Relaxed structures from a DFT study of a Ge vacancy near the interface of SiO2 on relaxed Si0.25Ge0.75(001)

They can include metastable forms and reference structures, such as a clean host or a free molecule. Learned potentials proposed many of the starting structures, and made any amorphous part.

A periodic cell (Ge139H8O144Si132, charge -1, net moment 1 μB), relaxed in HSE06:
423
Lattice="11.2212 11.2212 0 -11.2212 11.2212 0 0.0683 0.5976 30.4881" pbc="T T T"
O -0.624 5.543 0.144
O -0.607 16.39 0.197
O -0.073 0.299 0.355
O -5.837 9.29 0.43
O 3.477 11.338 0.437
O -0.051 11.469 0.393
Ge -4.601 12.386 0.379
Ge 1.674 7.425 0.491
O -7.682 11.061 0.452
Ge 6.665 12.416 0.527
O 5.168 9.403 0.596
Ge 1.676 18.519 0.557
Si 4.784 4.846 0.716
Si -4.584 17.674 0.696
Si 0.979 1.466 0.813
Si -4.493 6.408 0.757
Si -1.179 10.347 0.797
Si 10.1 10.356 0.834
Si 4.83 16.093 0.786
Si -1.575 4.488 0.927
Si -1.781 15.541 0.976
Si 0.682 12.759 1.118
Si -5.261 8.425 1.703
Si 5.832 8.422 1.732
Si -8.457 11.587 1.826
Ge 2.906 5.822 1.88
Ge 0.095 8.648 1.949
Ge -2.848 11.596 1.904
Si 2.696 11.726 1.869
Ge -5.528 14.166 1.868
Ge 8.355 11.41 2.025
Ge 5.696 14.186 1.96
Ge 2.952 17.006 1.99
Ge 0.128 19.851 1.962
Ge -0.149 3.026 2.113
Ge -2.931 17.09 2.281
Ge -2.874 5.768 2.352
Ge -1.289 13.532 2.458
Ge 1.387 15.386 3.082
Ge 1.473 4.402 3.332
Ge -6.849 7.317 3.274
Ge 4.311 7.258 3.288
Ge 7.075 9.821 3.321
Ge -4.068 9.943 3.252
Ge -9.614 10.017 3.316
Ge 1.607 10.034 3.277
Ge -7.02 12.85 3.289
Ge -1.326 7.288 3.433
Ge 4.177 12.888 3.365
Ge -1.304 18.482 3.434
Ge -1.5 1.596 3.517
Ge -4.161 15.445 3.517
Ge 7.046 15.431 3.609
Ge -5.565 11.349 4.633
Si -2.46 14.188 4.616
Ge 0.181 16.933 4.642
Si 2.862 3.011 4.742
Si 2.939 8.635 4.733
Si -8.238 8.652 4.74
Ge 5.609 11.328 4.666
Ge -11.158 11.359 4.734
Ge 0.094 11.433 4.66
Si 2.838 14.332 4.739
Ge 5.609 5.749 4.768
Ge -5.608 5.794 4.791
Ge 0.059 5.791 4.778
Si 8.514 8.608 4.815
Si -2.699 8.68 4.793
Si -2.753 2.949 4.998
Ge -3.983 12.756 5.945
Ge 1.469 1.6 6.115
Si 4.231 4.362 6.141
Ge -4.106 7.217 6.118
Ge 1.517 7.228 6.11
Si -6.921 10.021 6.124
Si -1.286 10.036 6.106
Si 4.261 9.988 6.133
Ge 1.5 12.852 6.086
Si -1.252 15.611 6.078
Ge -4.121 18.385 6.126
Ge 1.522 18.435 6.051
Si -1.328 4.391 6.2
Ge 7.018 12.715 6.184
Si 4.218 15.621 6.16
Si -1.334 21.205 6.155
Ge -5.468 14.183 7.41
Ge 2.876 5.771 7.543
Ge -5.546 8.626 7.519
Ge 0.074 8.623 7.526
Ge 5.664 8.598 7.516
Ge -8.32 11.395 7.52
Ge -2.685 11.382 7.51
Ge 2.878 11.394 7.522
Ge 0.077 14.22 7.52
Ge 5.621 14.212 7.538
Ge -2.69 16.953 7.499
Ge 2.861 17.021 7.542
Ge 0.082 19.809 7.511
Ge 0.066 2.99 7.558
Ge -2.725 5.795 7.56
Ge 8.496 11.35 7.565
Ge -4.108 9.991 8.944
Ge -6.905 12.827 8.917
Ge -4.103 15.556 8.933
Ge -1.345 18.409 8.95
Ge -1.351 1.585 8.976
Ge -4.133 4.353 8.965
Ge 1.486 4.366 8.983
Ge -6.963 7.224 8.95
Ge -1.348 7.224 8.98
Ge 4.259 7.207 8.958
Ge -9.721 9.975 8.962
Ge 1.494 9.989 8.979
Ge 7.087 9.953 8.977
Ge -1.332 12.824 8.954
Ge 4.235 12.822 8.991
Ge 1.478 15.593 8.97
Si -8.297 14.22 10.345
Ge -5.558 16.976 10.335
Si -2.721 2.984 10.368
Ge 0.036 5.754 10.377
Si -8.33 8.596 10.377
Si -2.752 8.614 10.367
Si 2.887 8.592 10.379
Ge -5.53 11.394 10.364
Ge 0.059 11.394 10.39
Ge 5.669 11.388 10.378
Si -2.707 14.196 10.364
Si 2.869 14.229 10.386
Ge 0.032 16.966 10.375
Ge 5.639 16.994 10.354
Si -2.749 19.798 10.358
Ge 0.066 22.599 10.379
Ge -4.164 7.2 11.745
Ge 1.48 7.165 11.745
Si -6.94 9.977 11.719
Si -1.38 9.979 11.718
Si 4.269 9.974 11.735
Ge -9.705 12.836 11.749
Si -6.962 15.599 11.732
Si 4.238 15.606 11.746
Ge -4.156 18.405 11.748
Ge 1.481 18.382 11.738
Si -1.378 21.182 11.702
Si -1.366 4.343 11.75
Ge -4.097 12.824 11.77
Ge 1.487 12.845 11.788
Ge 7.108 12.83 11.769
Si -1.364 15.563 11.758
Ge -2.772 5.732 13.122
Ge -0.02 8.552 13.076
Ge -8.279 11.384 13.121
Ge 2.931 11.389 13.139
Ge 8.515 11.362 13.149
Ge -5.53 14.283 13.135
Ge 5.673 14.285 13.144
Ge -2.762 16.954 13.133
Ge -0.013 19.771 13.07
Ge 0.056 3.013 13.179
Ge 2.862 5.718 13.18
Ge -5.612 8.585 13.175
Ge 5.613 8.581 13.171
Ge -2.704 11.365 13.178
Ge 0.041 14.24 13.215
Ge 2.848 16.943 13.198
Ge 1.413 9.961 14.411
Ge 1.424 21.18 14.399
Ge -1.374 7.097 14.543
Ge -6.851 12.828 14.543
Ge -1.363 18.33 14.55
Ge 4.153 7.202 14.62
Ge -4.105 9.912 14.574
Ge 7.114 9.932 14.56
Ge -1.356 12.825 14.635
Ge 4.356 12.838 14.568
Ge 9.87 12.818 14.6
Ge 4.148 18.429 14.628
Ge 1.47 4.348 14.697
Ge 1.463 15.575 14.729
Ge -4.192 15.685 14.661
Ge 7.021 15.686 14.662
Si 2.666 8.598 15.92
Ge 0.106 11.339 15.948
Si -2.697 19.766 15.933
Si 2.666 19.828 15.93
Ge 0.116 22.569 15.922
Si -2.708 8.508 15.953
Ge -5.44 11.372 15.973
Ge 5.775 11.374 15.983
Si -8.31 14.092 15.996
Si 2.902 14.095 16.04
Si -2.777 14.247 15.985
Si 8.44 14.225 15.963
Ge 0.022 5.809 16.117
Ge 5.588 5.923 16.116
Ge 0.023 17.051 16.145
Ge 5.58 17.147 16.127
Ge -7.427 10.388 17.017
Ge 3.787 10.377 17.017
Si -0.908 9.511 17.111
Si -9.151 12.098 17.09
Si 2.064 12.083 17.121
Si -0.895 20.76 17.113
Si 0.825 7.825 17.257
Si -3.997 12.782 17.33
Si 7.218 12.787 17.348
Si -6.941 15.508 17.332
Si 0.829 19.069 17.285
Si 7.063 7.399 17.412
Si 4.28 15.525 17.37
Ge -1.302 4.175 17.464
Si -4.155 7.356 17.464
Ge -1.313 15.436 17.5
H -0.283 3.126 17.931
H -0.295 14.396 17.99
O -2.796 12.15 18.289
O 8.397 12.159 18.336
O 3.303 5.059 18.445
O -3.499 6.194 18.385
O 6.457 8.542 18.442
O -3.442 17.535 18.376
O -4.695 8.481 18.546
H -7.223 10.041 18.49
H 3.986 10.023 18.487
Si -5.678 13.891 18.511
Si 5.539 13.896 18.546
O 3.331 16.333 18.485
O -1.352 9.95 18.641
O -1.308 21.227 18.643
O -9.355 12.065 18.747
O 1.877 12.026 18.783
O 0.998 7.675 18.91
O 1.005 18.944 18.941
O -6.84 12.819 18.966
O 4.374 12.814 18.972
Si -2.351 5.429 19.222
Si -2.344 16.734 19.24
Si -2.228 11.094 19.373
Si 8.993 11.096 19.4
O 0.877 5.161 19.542
O 0.934 16.455 19.65
Si 2.385 4.623 19.702
Si -8.278 12.802 19.704
Si 2.937 12.821 19.713
Si 2.426 15.866 19.744
O -1.295 6.546 19.755
O 2.304 14.286 19.79
O -1.263 17.804 19.819
O 2.338 3.048 19.878
Si 0.307 6.628 19.933
Si 6.624 9.149 19.936
O -5.038 14.459 19.882
Si -4.56 9.158 20.013
O 7.705 10.338 20.026
O -3.549 10.413 20.024
O 6.154 14.416 19.951
Si 0.337 17.916 20.001
O -3.068 4.757 20.524
O -6.035 9.636 20.519
O 5.197 9.718 20.483
O -1.265 11.829 20.472
O 9.902 11.832 20.542
O -3.121 16.09 20.519
O 7.085 7.981 20.976
Si -4.578 15.539 20.966
Si 6.704 15.457 21.033
O -5.706 16.695 21.028
O 2.93 5.209 21.088
O -4.018 8.111 21.139
O 3.04 16.325 21.149
O -8.054 12.176 21.158
O 3.164 12.284 21.205
O 5.632 16.658 21.168
O 3.931 7.581 21.302
O 3.992 18.699 21.445
O 0.658 6.978 21.461
O 0.679 18.311 21.527
Si 4.157 6.032 21.689
Si 4.417 9.054 21.748
Si -6.814 8.994 21.798
Si 4.24 17.15 21.808
Si -0.674 11.462 21.945
Si 10.517 11.455 22.004
O -8.14 9.815 22.194
O -1.139 9.932 22.155
O 3.152 9.915 22.239
O -10.31 11.489 22.183
O 0.934 11.495 22.197
O -1.138 21.142 22.215
Si -8.706 11.332 22.358
Si 2.543 11.416 22.407
O 6.825 14.668 22.426
O -4.478 14.76 22.36
Si 6.902 7.972 22.587
Si -4.273 8.145 22.744
O 5.552 8.835 22.911
Si 0.409 6.747 23.033
O -5.699 8.901 22.995
O -1.367 12.439 23.024
O 9.846 12.388 23.137
Si 0.486 18.042 23.106
O -4.427 17.693 23.161
O 4.096 5.846 23.292
O -4.297 6.624 23.272
O 8.171 8.577 23.313
O -0.209 5.3 23.409
O -0.29 16.655 23.399
O 4.162 16.888 23.404
O -0.72 7.761 23.53
O -3.117 8.929 23.535
Si -1.522 9.131 23.492
Si -1.555 20.295 23.51
O 1.785 6.975 23.842
O -8.179 11.847 23.794
O -0.448 19.174 23.751
O 3.042 11.954 23.851
Si -4.75 14.288 23.87
O 1.896 18.071 23.875
O -6.097 13.425 24.019
Si 6.516 14.287 23.963
O 5.111 13.526 24.167
Si -1.984 13.143 24.338
O -3.581 13.262 24.268
O 7.644 13.228 24.416
Si 3.107 6.316 24.487
Si 9.247 13.08 24.472
O -1.385 14.615 24.453
O -1.363 3.328 24.556
Si 3.173 17.402 24.587
Si -1.089 4.889 24.708
Si -4.036 5.945 24.722
Si -1.164 16.179 24.675
Si -4.15 17.135 24.66
O -1.065 9.953 24.767
Si -7.195 12.583 24.848
O -4.78 15.64 24.78
O 6.532 15.683 24.8
O -2.551 16.997 24.828
O -1.644 21.17 24.824
O -2.445 5.753 24.865
Si 4.013 12.643 24.961
O 2.752 5.021 25.365
O 3.844 7.428 25.396
O 2.735 16.183 25.543
O 3.945 18.519 25.456
O 6.429 6.992 25.7
O -1.657 12.306 25.676
O -8.082 13.654 25.65
O -4.669 6.98 25.806
O 9.617 12.269 25.827
O -6.531 11.559 25.927
O 3.109 13.628 25.869
O -0.24 5.129 26.05
Si -0.941 10.911 26.023
O 4.719 11.589 25.985
O -0.332 16.401 26.033
Si 10.11 10.749 26.078
O 0.508 21.933 26.145
O 0.627 11.173 26.297
Si 3.152 3.853 26.393
Si 5.088 7.613 26.419
Si -6.047 7.558 26.476
Si 3.156 15.053 26.62
O -6.056 9.135 26.851
O 5.133 9.169 26.887
O -6.653 15.385 27.091
Si -6.784 10.552 27.19
O 4.632 15.369 27.185
O -1.604 10.174 27.301
O -8.389 10.383 27.326
Si 4.468 10.612 27.273
O 9.538 10.017 27.405
O 2.867 10.51 27.462
Si -9.879 10.933 27.518
O 2.099 3.758 27.582
Si -0.493 5.034 27.634
Si -0.556 16.289 27.622
O 4.863 6.713 27.741
Si 1.42 11.152 27.706
O 4.98 17.915 27.827
O -9.985 12.501 27.862
O 2.209 15.033 27.916
O -1.989 5.558 27.975
O -2.053 16.795 27.978
O -0.324 14.756 28.131
O -0.329 3.5 28.174
Si -6.074 16.403 28.195
O 0.595 6.024 28.321
O 1.4 12.633 28.312
O -4.502 16.05 28.261
Si 5.236 16.379 28.288
O 0.513 17.278 28.334
Si 1.121 2.79 28.396
O 6.801 15.989 28.375
O -6.27 11.132 28.625
Si -0.926 9.678 28.684
O 0.622 10.166 28.701
O 5.012 11.182 28.71
Si 1.088 14.163 28.694
O 0.603 21.285 28.668
Si -0.951 20.801 28.787
O -0.872 8.087 28.871
Si -3.254 16.69 29.049
Si -3.142 5.432 29.098
O -0.941 19.237 29.171
Si 0.197 7.039 29.524
H -3.957 13.558 29.574
O 4.476 5.007 29.65
H 7.4 13.536 29.745
O 4.54 16.214 29.728
O -3.773 18.108 29.684
Si 0.13 18.097 29.691
O -3.657 6.84 29.755
O 1.559 2.808 29.941
O -1.743 10.348 29.895
O 9.492 10.371 29.953
O -2.549 4.479 30.285
Si -6.17 11.315 30.258
Si 5.001 11.43 30.347
O 1.108 14.326 30.308
O -2.768 15.715 30.257
H 2.644 20.115 30.314
H 2.747 9.025 30.416

A periodic cell (Ge139H8O144Si132, charge -2), relaxed in HSE06:
423
Lattice="11.2212 11.2212 0 -11.2212 11.2212 0 0.0683 0.5976 30.4881" pbc="T T T"
O -0.628 5.542 0.137
O -0.624 16.405 0.175
O -0.07 0.308 0.357
O -5.83 9.299 0.439
O 3.463 11.351 0.439
O -0.046 11.469 0.387
Ge -4.596 12.396 0.385
Ge 1.668 7.436 0.505
O -7.683 11.064 0.453
Ge 6.656 12.425 0.534
O 5.156 9.419 0.603
Ge 1.675 18.525 0.565
Si 4.786 4.856 0.711
Si -4.598 17.698 0.682
Si 0.982 1.474 0.819
Si -4.49 6.414 0.765
Si -1.168 10.352 0.819
Si 10.1 10.368 0.839
Si 4.831 16.1 0.794
Si -1.577 4.492 0.931
Si -1.802 15.552 0.957
Si 0.672 12.767 1.123
Si -5.247 8.436 1.712
Si 5.822 8.429 1.731
Si -8.452 11.593 1.83
Ge 2.911 5.829 1.879
Ge -2.835 11.614 1.912
Si 2.674 11.713 1.883
Ge -5.522 14.181 1.868
Ge 0.119 8.671 1.981
Ge 8.351 11.417 2.029
Ge 5.686 14.19 1.971
Ge 2.952 17.01 1.998
Ge 0.125 19.858 1.966
Ge -0.146 3.034 2.118
Ge -2.944 17.11 2.258
Ge -2.87 5.774 2.359
Ge -1.287 13.576 2.421
Ge 1.391 15.382 3.09
Ge 1.478 4.409 3.336
Ge -6.841 7.321 3.276
Ge 4.315 7.26 3.295
Ge 7.07 9.825 3.322
Ge -4.044 9.949 3.26
Ge -9.611 10.022 3.317
Ge -7.01 12.856 3.289
Ge -1.321 7.299 3.437
Ge 1.588 10.068 3.352
Ge 4.16 12.889 3.367
Ge -1.313 18.484 3.429
Ge -1.5 1.601 3.52
Ge -4.157 15.464 3.517
Ge 7.048 15.435 3.611
Ge -0.081 11.539 4.504
Ge -5.551 11.354 4.632
Si -2.448 14.203 4.578
Ge 0.176 16.934 4.638
Si 2.869 3.013 4.743
Si 2.942 8.639 4.724
Si -8.233 8.655 4.741
Ge 5.599 11.329 4.667
Ge -11.157 11.362 4.736
Ge 5.609 5.748 4.763
Ge -5.609 5.791 4.798
Ge 0.065 5.799 4.782
Si 8.511 8.61 4.814
Si -2.674 8.692 4.816
Si 2.816 14.306 4.761
Si -2.752 2.952 5.001
Ge -3.951 12.755 5.928
Ge 1.448 12.771 6.03
Ge 1.523 18.435 6.046
Ge 1.473 1.602 6.115
Si 4.241 4.359 6.144
Ge -4.099 7.219 6.113
Ge 1.528 7.231 6.115
Si -6.912 10.025 6.121
Si -1.212 10.045 6.085
Si 4.261 9.981 6.138
Si -1.245 15.602 6.072
Ge -4.119 18.381 6.125
Si -1.324 4.394 6.2
Ge 7.015 12.715 6.182
Si 4.209 15.61 6.156
Si -1.334 21.206 6.156
Ge -5.449 14.174 7.398
Ge 2.881 5.767 7.541
Ge -5.538 8.626 7.517
Ge 0.071 8.615 7.531
Ge 5.669 8.598 7.514
Ge -8.313 11.396 7.518
Ge -2.653 11.361 7.485
Ge 2.866 11.402 7.504
Ge 0.098 14.194 7.492
Ge 5.618 14.209 7.539
Ge -2.681 16.949 7.491
Ge 2.861 17.018 7.539
Ge 0.085 19.809 7.509
Ge 0.07 2.992 7.558
Ge -2.722 5.797 7.563
Ge 8.496 11.352 7.564
Ge -6.961 7.223 8.944
Ge -4.092 9.996 8.931
Ge -6.892 12.828 8.912
Ge -1.327 12.823 8.938
Ge -4.095 15.553 8.928
Ge -1.342 18.406 8.946
Ge -1.349 1.586 8.974
Ge -4.131 4.35 8.961
Ge 1.493 4.364 8.983
Ge -1.336 7.217 8.985
Ge 4.264 7.205 8.957
Ge -9.716 9.975 8.958
Ge 1.504 9.981 8.972
Ge 7.091 9.95 8.977
Ge 4.229 12.809 8.982
Ge 1.476 15.58 8.956
Si -8.289 14.217 10.341
Ge -5.553 16.973 10.33
Ge 5.641 16.993 10.35
Si -2.719 2.983 10.369
Ge 0.038 5.745 10.381
Si -8.325 8.594 10.373
Si -2.747 8.612 10.362
Si 2.891 8.592 10.377
Ge -11.151 11.377 10.377
Ge -5.52 11.389 10.356
Ge 0.063 11.391 10.376
Ge 5.67 11.388 10.374
Si -2.699 14.191 10.356
Si 2.873 14.226 10.379
Ge 0.038 16.96 10.365
Si -2.743 19.796 10.357
Ge -4.161 7.2 11.74
Ge 1.485 7.162 11.742
Si -6.934 9.976 11.714
Si -1.374 9.979 11.711
Si 4.274 9.971 11.733
Ge -9.699 12.834 11.747
Si -6.956 15.598 11.729
Si 4.24 15.604 11.74
Ge -4.152 18.402 11.744
Ge 1.483 18.378 11.731
Si -1.373 21.18 11.701
Si -1.361 4.337 11.753
Ge -4.091 12.823 11.763
Ge 1.489 12.841 11.779
Ge 7.11 12.826 11.766
Si -1.36 15.56 11.753
Ge -2.769 5.731 13.119
Ge -0.017 8.551 13.071
Ge -8.273 11.382 13.118
Ge 2.934 11.388 13.133
Ge 8.519 11.361 13.147
Ge -5.524 14.28 13.131
Ge 5.675 14.283 13.139
Ge -2.757 16.952 13.13
Ge -0.008 19.768 13.067
Ge 0.06 3.008 13.18
Ge 2.866 5.716 13.178
Ge -5.608 8.583 13.171
Ge 5.618 8.579 13.169
Ge -2.7 11.363 13.173
Ge 0.046 14.237 13.209
Ge 2.851 16.941 13.194
Ge 1.416 9.96 14.407
Ge 1.429 21.179 14.396
Ge -1.371 7.098 14.539
Ge -6.846 12.827 14.541
Ge -1.359 18.329 14.547
Ge 4.157 7.201 14.617
Ge -4.101 9.912 14.571
Ge 7.119 9.93 14.558
Ge -1.352 12.824 14.631
Ge 4.358 12.837 14.564
Ge 9.874 12.815 14.6
Ge 4.15 18.428 14.624
Ge 1.474 4.346 14.694
Ge 1.466 15.573 14.725
Ge -4.188 15.683 14.659
Ge 7.023 15.684 14.657
Si 2.669 8.596 15.918
Ge 0.11 11.338 15.945
Si -2.692 19.764 15.933
Si 2.67 19.827 15.929
Ge 0.121 22.567 15.922
Si -2.705 8.508 15.952
Ge -5.436 11.371 15.972
Ge 5.778 11.374 15.98
Si -8.306 14.091 15.993
Si 2.904 14.095 16.038
Si -2.773 14.245 15.983
Si 8.442 14.223 15.96
Ge 0.025 5.809 16.114
Ge 5.592 5.923 16.114
Ge 0.028 17.05 16.142
Ge 5.581 17.146 16.122
Ge -7.425 10.387 17.016
Ge 3.79 10.376 17.014
Si -0.905 9.512 17.111
Si -9.147 12.098 17.09
Si 2.066 12.081 17.119
Si -0.891 20.759 17.112
Si 0.828 7.825 17.254
Si -3.994 12.782 17.329
Si 7.219 12.786 17.345
Si -6.939 15.508 17.329
Si 0.833 19.068 17.282
Si 7.065 7.399 17.412
Si 4.282 15.525 17.368
Ge -1.303 4.177 17.459
Si -4.155 7.356 17.459
Ge -1.311 15.437 17.497
H -0.286 3.128 17.936
H -0.295 14.399 17.995
O -2.798 12.152 18.297
O 8.399 12.16 18.337
O 3.303 5.059 18.442
O -3.502 6.196 18.387
O 6.461 8.543 18.445
O -3.444 17.536 18.381
O -4.696 8.482 18.542
H -7.223 10.041 18.491
H 3.988 10.023 18.486
Si -5.675 13.895 18.508
Si 5.541 13.897 18.544
O 3.334 16.332 18.487
O -1.347 9.954 18.643
O -1.303 21.227 18.644
O -9.351 12.07 18.749
O 1.88 12.024 18.783
O 1.001 7.674 18.909
O 1.009 18.944 18.941
O -6.835 12.822 18.969
O 4.377 12.816 18.975
Si -2.352 5.429 19.217
Si -2.342 16.734 19.238
Si -2.226 11.094 19.376
Si 8.997 11.097 19.397
O 0.877 5.161 19.546
Si 2.387 4.626 19.701
Si -8.274 12.806 19.705
Si 2.937 12.821 19.712
Si 2.426 15.866 19.743
O 0.935 16.456 19.652
O -1.295 6.547 19.751
O 2.301 14.285 19.789
O -1.261 17.806 19.818
O 2.343 3.052 19.885
Si 0.306 6.629 19.931
Si 6.628 9.152 19.936
O 6.157 14.418 19.95
O -5.035 14.463 19.881
Si -4.56 9.155 20.009
O 7.71 10.34 20.028
O -3.544 10.408 20.027
Si 0.338 17.919 20
O -3.067 4.761 20.523
O -6.034 9.636 20.518
O 5.202 9.724 20.484
O -1.266 11.829 20.479
O 9.907 11.835 20.539
O -3.117 16.092 20.521
O 7.088 7.986 20.98
Si -4.575 15.542 20.965
Si 6.704 15.46 21.03
O -5.702 16.699 21.027
O 2.933 5.22 21.083
O -4.022 8.104 21.134
O -8.051 12.177 21.158
O 3.164 12.289 21.206
O 3.04 16.321 21.151
O 5.631 16.66 21.164
O 3.939 7.588 21.308
O 3.988 18.699 21.439
O 0.65 6.984 21.46
O 0.678 18.316 21.525
Si 4.161 6.037 21.689
Si -6.815 8.993 21.794
Si 4.423 9.062 21.751
Si 4.239 17.151 21.806
Si -0.673 11.468 21.953
Si 10.52 11.46 22.002
O -8.14 9.816 22.193
O -1.139 9.94 22.169
O 3.156 9.922 22.241
O -10.307 11.492 22.184
O 0.936 11.498 22.201
O -1.138 21.148 22.215
Si -8.702 11.335 22.359
Si 2.545 11.422 22.41
O 6.824 14.674 22.425
O -4.478 14.765 22.36
Si 6.905 7.979 22.59
Si -4.277 8.138 22.738
O 5.559 8.849 22.913
Si 0.407 6.755 23.032
O -5.702 8.895 22.991
O -1.361 12.449 23.032
O 9.85 12.397 23.132
Si 0.486 18.048 23.105
O -4.432 17.702 23.166
O 4.096 5.844 23.29
O -4.299 6.618 23.268
O 8.176 8.581 23.316
O -0.21 5.309 23.412
O -0.297 16.665 23.396
O 4.164 16.893 23.402
O -0.715 7.772 23.539
O -3.122 8.923 23.528
Si -1.529 9.134 23.502
Si -1.551 20.303 23.512
O 1.788 6.981 23.833
O -8.174 11.848 23.794
O -0.441 19.184 23.752
O 3.044 11.961 23.853
Si -4.749 14.295 23.872
O 1.897 18.073 23.87
O -6.093 13.428 24.019
Si 6.516 14.291 23.962
O 5.112 13.531 24.165
Si -1.98 13.152 24.347
O -3.577 13.273 24.27
O 7.644 13.229 24.409
O -1.37 3.339 24.548
Si 3.108 6.324 24.483
Si 9.248 13.088 24.467
O -1.38 14.624 24.46
Si 3.175 17.407 24.586
Si -1.09 4.898 24.711
Si -4.037 5.948 24.723
Si -1.165 16.189 24.679
Si -4.154 17.142 24.666
O -1.1 9.953 24.785
Si -7.194 12.589 24.85
O -4.785 15.648 24.779
O 6.536 15.684 24.802
O -2.556 17.002 24.828
O -1.64 21.181 24.823
O -2.445 5.764 24.866
Si 4.013 12.65 24.964
O 2.748 5.034 25.367
O 3.845 7.445 25.38
O 2.736 16.19 25.541
O 3.944 18.527 25.452
O -8.086 13.666 25.64
O 6.423 7.001 25.703
O -1.658 12.316 25.685
O -4.672 6.987 25.8
O 9.621 12.281 25.822
O -6.53 11.571 25.933
O 3.11 13.638 25.868
Si -0.953 10.915 26.038
O 4.721 11.6 25.989
O -0.329 16.421 26.03
O -0.242 5.131 26.053
Si 10.114 10.761 26.078
O 0.511 21.945 26.143
O 0.62 11.163 26.291
Si 3.15 3.862 26.392
Si 5.079 7.625 26.417
Si -6.049 7.565 26.475
Si 3.155 15.062 26.624
O -6.057 9.143 26.846
O 5.126 9.18 26.886
O -6.653 15.39 27.082
Si -6.782 10.561 27.196
O 4.631 15.379 27.187
O -1.613 10.191 27.323
O -8.388 10.391 27.324
Si 4.463 10.624 27.28
O 9.539 10.035 27.405
O 2.862 10.526 27.457
Si -9.876 10.944 27.519
O 2.1 3.766 27.581
Si -0.493 5.042 27.64
Si -0.556 16.315 27.622
O 4.833 6.721 27.73
Si 1.412 11.16 27.704
O 4.98 17.922 27.824
O -9.98 12.513 27.858
O 2.205 15.042 27.915
O -1.991 5.562 27.976
O -2.053 16.829 27.965
O -0.328 14.782 28.129
O -0.327 3.506 28.177
O -4.502 16.09 28.22
Si -6.079 16.415 28.186
O 0.597 6.032 28.321
O 1.38 12.649 28.289
Si 5.237 16.387 28.292
O 0.517 17.305 28.326
Si 1.123 2.799 28.401
O 6.803 15.998 28.372
O -6.269 11.134 28.63
Si -0.927 9.685 28.701
O 0.621 10.176 28.704
O 5.004 11.192 28.715
Si 1.08 14.176 28.695
O 0.603 21.3 28.667
Si -0.951 20.819 28.789
O -0.867 8.092 28.866
Si -3.263 16.729 29.029
Si -3.142 5.437 29.102
O -0.942 19.256 29.167
Si 0.202 7.047 29.53
O 4.485 5.008 29.642
H -3.968 13.57 29.573
H 7.39 13.542 29.749
O 4.543 16.225 29.731
O -3.791 18.145 29.662
Si 0.127 18.113 29.691
O -3.657 6.844 29.759
O 1.563 2.813 29.943
O -1.738 10.34 29.92
O 9.493 10.391 29.952
O -2.797 15.747 30.232
O -2.55 4.481 30.286
Si -6.164 11.325 30.267
O 1.109 14.328 30.304
H 2.643 20.122 30.322
H 2.745 9.022 30.411
Si 4.986 11.444 30.357
